compound  case  method  remark  result
the reaction AlH(N(CH3)2)* → Al(N(CH3)2)* + H* on Al-terminated θ-CuAl2(001)  -  RPBE//rev-vdW-DF2  this method puts whole depositions too far uphill  reaction energy (each species adsorbed separately) 0.40 eV
a-HfO2 slab with 6.7 surface OH per nm²  reaction [C6H5N]H* + HfCp(NMe2)3 → [C6H5N]Hf(C5H5)(NMe2)2* + HNMe2 (HfCp(NMe2)3 = (cyclopentadienyl)tris(dimethylamido)hafnium) at a full inhibitor layer of aniline (bound by aniline + OH* → C6H6N* + H2O; 4.2 per nm²), less one molecule per cell,, simulation cell cross-section 1.19 nm²  rev-vdW-DF2//r2SCAN+rVV10  not checked against measurements; one patch of a glass that a learned potential made; the separated products may be too high  reaction energy (from the separated reactants to the separated products) 0.28 eV
the reaction AlH(acac)* → Al(acac)* + H* on Al/Sc-terminated Al3Sc(111)  acac: acetylacetonate  r2SCAN+rVV10//rev-vdW-DF2  this method puts whole depositions too far uphill  reaction energy (each species adsorbed separately) -0.07 eV
a-Ta2O5 slab with 4.7 surface OH per nm²  reaction O-H* + Ru(EtCp)(NC4H4) → O-Ru(NC4H4)* + EtCpH (Ru(EtCp)(NC4H4) = (ethylcyclopentadienyl)(pyrrolyl)ruthenium), simulation cell cross-section 1.27 nm²  optB88-vdW//r2SCAN+rVV10  not checked against measurements; one patch of a glass that a learned potential made; the slab has a lower form  reaction energy (from the separated reactants to the adsorbed products) -0.62 eV; reaction energy (from the separated reactants to the separated products) 0.95 eV; desorption energy of the gaseous product 1.57 eV
the reaction MoBr2* → MoBr* + Br* on Si-terminated tetragonal MoSi2(112) precovered with 12.1 O per nm²  1.24 nm² cell  RPBE//rev-vdW-DF2  this method puts whole depositions too far uphill; the surface itself rearranges; a bond is so stretched that an adsorbate may be little more than its pieces; the layer rearranges into a higher form than its reference, and a lower one may exist; the layer has a lower arrangement that the search missed; may include a further rebuilding of the surface; the products may have a lower form, or attract  reaction energy (each species adsorbed separately) -0.33 eV
elementary step CH3O* → CH3* + O* at the Al/Rh-terminated (110) surface of RhAl  -  r2SCAN+rVV10//rev-vdW-DF2  not checked against measurements  reaction energy (each species adsorbed separately) -0.45 eV
amorphous Si3N4 with 4.3 NH2 and 4.3 NH per nm²  reaction [C11H19O2]* + Ru(tmm)(CO)3 → [C11H19O2]Ru(tmm)(CO)2* + CO (Ru(tmm)(CO)3 = tricarbonyl(trimethylenemethane)ruthenium) at a full inhibitor layer of 2,2,6,6-tetramethyl-3,5-heptanedione (enol) (bound by Hthd + NH2* → C11H19O2* + NH3; 1.7 per nm²), less one molecule per cell,, 1.16 nm² cell  rev-vdW-DF2//r2SCAN+rVV10  not checked against measurements; its edge-sharing tetrahedra may be unusually reactive; one patch of a glass that a learned potential made; the reference layer relaxed to a lower form; the slab has a lower form  reaction energy (from the separated reactants to the adsorbed products) 1.26 eV; reaction energy (from the separated reactants to the separated products) 1.27 eV
borophosphosilicate glass (Si28B6P4O75, B:P:Si = 3:2:14)  reaction B-O + NH3 → B-NH2 + H-O of one molecule with one B-O bond, for cleavage of an individual 1.38 Å B–O bond chosen for a low-lying transition state, target B bearing 3 O, departing O shared by 1 B and 1 P, bridging angle 140°  r2SCAN+rVV10  this method missed its lab check on reaction energies; the glass is a bond-switching model; other bonds change too  reaction energy (from the free gas and the empty glass, negative if favourable) -0.13 eV
dissociation of adsorbed CCHCHCCHC to adsorbed CHCCHCHC and C on the Rh(111) surface with atomic oxygen preadsorbed at a coverage of 6.0 nm⁻²  cell cross-section 1.01 nm^2  RPBE//rev-vdW-DF2  not checked against measurements  reaction energy (each species adsorbed separately) 0.60 eV
Al(111) whose terrace holds 3.6 Br atoms per nm²  etch step *AlBr2 + *Br → AlBr3(g) (the Al is an adatom, and takes Br from the terrace), 1.10 nm^2 surface supercell  r2SCAN+rVV10  not checked against measurements  reaction energy (to the separated products) 1.07 eV; reaction energy (to the adsorbed products, before desorption) -0.34 eV; desorption energy of the gaseous product 1.41 eV
formation of HF* and Zn* from ZnF* and H* on Ru(0001)  -  RPBE//rev-vdW-DF2  this method puts whole depositions too far uphill  reaction energy (each species adsorbed separately) 1.03 eV
RuF3* → RuF2* + F* on Ru/Si-terminated RuSi(110) with the CsCl structure  -  r2SCAN+rVV10//rev-vdW-DF2  this method puts whole depositions too far uphill  reaction energy (each species adsorbed separately) -0.35 eV